When a random alloy of PdSe0.5S0.5 (space group P42/m) is calculated with HSE06, the computed band-gap energy is 0.49 eV.
We ran r2SCAN on Ta(Hf)–Hᵢ in ordered Hf₀.₅Zr₀.₅O₂ (space group Pc, No. 7) (ordered alloy phase) (remark: some electrons of Ta_Hf–H_i(-3) may be the host's own) and found that its (2-/3-) triple acceptor level above the valence band is 4.35 eV.